Simulation summary

r2SCAN run on trigonal CN3Nb2V2 (space group P3m1) finished: electrical resistivity at 300 K = 67.1 μΩ·cm
r2SCAN run on ZrPdGeSi (space group Pmn21), on the lattice of ZrNiGeSi finished: electrical resistivity at 300 K = 60.3 μΩ·cm